First-principles data

When ZrCuSiAs-type MnLaAsO is calculated with r2SCAN, the size of the Mn NMR quadrupolar coupling CQ is 16.3 MHz, the highest Mn NQR frequency is 4.90 MHz, the Vzz(As) is -2.95 ×10²¹ V/m², the EFG asymmetry parameter η at the As site is 0.00, the size of the As NMR quadrupolar coupling CQ is 22.2 MHz and the highest As NQR frequency is 11.1 MHz. We ran r2SCAN on SrSbTeO6 in P-31c and found that its size of the Sb NMR quadrupolar coupling CQ is 52.2 MHz, its highest Sb NQR frequency is 15.7 MHz, its Vzz(Te) is 3.30 ×10²¹ V/m², its EFG asymmetry parameter η at the Te site is 0.03, its Vzz(O) is 9.46 ×10²¹ V/m² and its EFG asymmetry parameter η at the O site is 0.84. We ran r2SCAN on orthorhombic SrSbO2I in Cmcm, no. 63 and found that its size of the Sb NMR quadrupolar coupling CQ is 337 MHz, its highest Sb NQR frequency is 99.8 MHz, its Vzz(O) is 6.10 ×10²¹ V/m², its EFG asymmetry parameter η at the O site is 0.74, its size of the O NMR quadrupolar coupling CQ is 3.78 MHz and its highest O NQR frequency is 1.04 MHz. When Li3MnRuO6 in C2 is calculated with r2SCAN+U, the size of the Ru NMR quadrupolar coupling CQ is 38.3 MHz and the highest Ru NQR frequency is 11.2 MHz. When rhombohedral GaPd4Mn2Sb in R-3m, no. 166 is calculated with r2SCAN, the size of the Ga NMR quadrupolar coupling CQ is 4.60 MHz, the highest Ga NQR frequency is 2.30 MHz, the Vzz(Sb) is 2.38 ×10²¹ V/m², the EFG asymmetry parameter η at the Sb site is 0.00, the size of the Sb NMR quadrupolar coupling CQ is 31.2 MHz and the highest Sb NQR frequency is 9.36 MHz. We ran r2SCAN on tetragonal InSc2Sb in I-4m2, no. 119 and found that its size of the Sb NMR quadrupolar coupling CQ is 293 MHz and its highest Sb NQR frequency is 87.8 MHz. When monoclinic TaMgLaCaO6 in Pc, no. 7 is calculated with r2SCAN, the size of the La NMR quadrupolar coupling CQ is 57.2 MHz, the highest La NQR frequency is 12.1 MHz, the Vzz(Mg) is 0.123 ×10²¹ V/m², the EFG asymmetry parameter η at the Mg site is 0.53, the size of the Mg NMR quadrupolar coupling CQ is 0.592 MHz and the highest Mg NQR frequency is 0.169 MHz. When rhombohedral Cu3CaCs2F12 in R-3m, no. 166 is calculated with r2SCAN, the size of the Ca NMR quadrupolar coupling CQ is 2.38 MHz, the highest Ca NQR frequency is 0.509 MHz, the Vzz(Cu) is -8.71 ×10²¹ V/m², the EFG asymmetry parameter η at the Cu site is 0.10, the size of the Cu NMR quadrupolar coupling CQ is 46.3 MHz and the highest Cu NQR frequency is 23.2 MHz. We ran r2SCAN on monoclinic HfKRbO3 in C2/c, no. 15 and found that its size of the K NMR quadrupolar coupling CQ is 3.59 MHz, its highest K NQR frequency is 1.84 MHz, its Vzz(Hf) is -11.2 ×10²¹ V/m², its EFG asymmetry parameter η at the Hf site is 0.76, its size of the Hf NMR quadrupolar coupling CQ is 910 MHz and its highest Hf NQR frequency is 183 MHz. We ran r2SCAN+rVV10 on rhombohedral MgSrAsBr in R-3m, no. 166 and found that its size of the Mg NMR quadrupolar coupling CQ is 0.311 MHz, its highest Mg NQR frequency is 0.093 MHz, its Vzz(As) is -0.83 ×10²¹ V/m², its EFG asymmetry parameter η at the As site is 0.00, its size of the As NMR quadrupolar coupling CQ is 6.21 MHz and its highest As NQR frequency is 3.10 MHz. We ran r2SCAN on monoclinic Na2In2B2P4O18H2 in P2_1/c, no. 14 and found that its size of the In NMR quadrupolar coupling CQ is 21.4 MHz, its highest In NQR frequency is 3.26 MHz, its Vzz(H) is 4.07 ×10²¹ V/m², its EFG asymmetry parameter η at the H site is 0.12, its size of the H NMR quadrupolar coupling CQ is 0.281 MHz and its highest H NQR frequency is 0.219 MHz. We ran r2SCAN on hexagonal AuCuSr in P-6m2, no. 187 and found that its size of the Cu NMR quadrupolar coupling CQ is 28.2 MHz and its highest Cu NQR frequency is 14.1 MHz. When PtCuZn in Imm2 is calculated with r2SCAN, the size of the Zn NMR quadrupolar coupling CQ is 9.19 MHz and the highest Zn NQR frequency is 2.76 MHz. We ran r2SCAN on InAl2SnS6 in C2/c and found that its size of the Al NMR quadrupolar coupling CQ is 1.91 MHz, its highest Al NQR frequency is 0.513 MHz, its Vzz(Sn) is -2.87 ×10²¹ V/m² and its EFG asymmetry parameter η at the Sn site is 0.42. We ran r2SCAN on tetragonal Al2PtLaGe in I4mm, no. 107 and found that its size of the Al NMR quadrupolar coupling CQ is 12.5 MHz, its highest Al NQR frequency is 3.54 MHz, its Vzz(Ge) is -1.47 ×10²¹ V/m², its EFG asymmetry parameter η at the Ge site is 0.00, its size of the Ge NMR quadrupolar coupling CQ is 6.97 MHz and its highest Ge NQR frequency is 1.16 MHz. When KCuUSe3 in Cmcm is calculated with r2SCAN+rVV10, the size of the Cu NMR quadrupolar coupling CQ is 2.19 MHz and the highest Cu NQR frequency is 1.26 MHz.